r2SCAN+rVV10 predicts that a loss peak (mostly the O-H stretch of weakly hydrogen-bonded OH bonded to Si; the lower in wavenumber of 2 such) in the infrared difference spectrum (after less before, reacting groups only, field normal to the surface, 20 cm-1 line width) of the step O-H* + Si(nPr)(OMe)3 → O-Si(nPr)(OMe)2* + MeOH on α-cristobalite SiO2(101) with a single-silanol density of 4.9 nm⁻² (1.6 nm² surface cell) (remark: such values missed their lab check in r2SCAN+rVV10; the product may have lower forms) has a harmonic vibrational wavenumber ν̃ of 3696 cm-1.